Simulation summary

[r2SCAN] HfZrNb2O8 (space group No. 3): E_form = -3.25 eV per atom
[r2SCAN] Ge2Ga2Te5 (space group No. 164) (remark: doubtful: it includes the strain energy of another functional's geometry): E_form = -0.10 eV per atom
[r2SCAN] TiGeO4 (space group No. 216), at a pressure of 3 GPa (remark: doubtful: two programs disagree under PBEsol): mean nearest-neighbor separation = 1.730 Å
[PBE] TaSb2VO10 (space group No. 38): theoretical bandgap = 1.36 eV
[r2SCAN] SrAgSCl (space group No. 129): orientationally averaged effective hole mass (harmonic average) = 0.977 m_e
[r2SCAN] Ni4S5F3 (space group Imm2) (remark: doubtful): near-Fermi-level density of states (DOS, window half-width ≈ 0.4 eV) = 0.229 states/eV per atom, spin polarization around the Fermi energy = -69.56 %, highest spin magnetic moment among all atomic sites = 1.447 Bohr magnetons
[PBEsol] Ca2ZnMoO6 (space group No. 87): electron effective mass = 2.02 m_e
[PBEsol] Hf2Zr2N3 (space group No. 160): lattice parameter along the a axis = 3.193 Å, c-axis length = 31.49 Å, density = 10.41 g/cm³, mean nearest-neighbor separation = 2.241 Å
[mBJ] TiSi2O6 (space group No. 21): theoretical bandgap = 5.14 eV
[GFN1-xTB (tight binding)] Sn2GeSi7 (space group No. 8), under biaxial strain of +2% in the (010) plane: ΔE vs. the undeformed cell = 8.139 meV/atom, mean biaxial stress (tension positive) = 2.708 GPa
[SevenNet-0 (machine-learned potential)] Sn3C2 (space group Imm2) (remark: doubtful: it includes the strain energy of another functional's geometry): E_form = 0.93 eV per atom
[PBEsol] Hf4ZnSn (space group No. 12), under biaxial strain of -3% in the (001) plane: mean atomic volume = 19.8 Å^3/atom